DFT results

Q: What does HSE06 hybrid DFT give for Ca₂GeO₄ (Fd-3m, #227)?
A: The computed E_gap is 4.16 eV.

Task: estimate the HSE06 hybrid DFT result for Ba₃H₅I (Cmcm, #63).
Answer: computed E_gap 3.46 eV

Q: What does HSE06 hybrid DFT give for YAlO₃ (Pnma, #62)?
A: The computed E_gap is 7.35 eV.

Task: estimate the HSE06 hybrid DFT result for alpha-Zn₃(PO₄)₂.
Answer: computed E_gap 5.58 eV

Task: estimate the HSEsol result for Sc₇TaW₁₂O₄₈ (P1, #1).
Answer: computed E_gap 0.50 eV

Task: estimate the HSE06 hybrid DFT result for KPO2NH (R-3).
Answer: computed E_gap 7.14 eV

Task: estimate the r2SCAN meta-GGA result for Ag8Se (I4/mmm).
Answer: computed E_gap 0.00 eV

Q: What does HSE06 hybrid DFT give for AgMg₂GaTe₄ (I-4, #82)?
A: The computed E_gap is 1.93 eV.

Task: estimate the r2SCAN meta-GGA result for TmIrO4 (P2/c) (remark: 4f levels left out; without spin-orbit coupling).
Answer: computed E_gap 0.00 eV

Task: estimate the HSE06 hybrid DFT result for HgZn₂Te₃ (Cc, #9).
Answer: computed E_gap 1.43 eV

Task: estimate the HSE06 hybrid DFT result for Sn₂Te₅ (C2/m, #12).
Answer: computed E_gap 0.00 eV

Q: What does HSEsol give for Ag₄Zn₇In₄SnTe₁₆ (P1, #1) (without spin polarization)?
A: The computed E_gap is 0.79 eV.